Computed values

C17H20O (Cc) | r2SCAN+rVV10 | energy above the ground-state hull: 155 meV/atom | cohesive energy per atom: 4.84 eV/atom | theoretical density: 1.26 g cm⁻³
H6SiSr (R-3m, #166) | HSE06 | calculated bandgap: 2.93 eV
VFePd2 (P4/mmm) | r²SCAN | N(EF): 0.60 per eV per atom
AgCl4CuTl2 (I-42m, #121) | r2SCAN+rVV10 | energy above the ground-state hull: 29 meV/atom | cohesive energy per atom: 3.07 eV/atom | theoretical density: 6.29 g cm⁻³ | ΔHf (incl. SOC): -0.871 eV/atom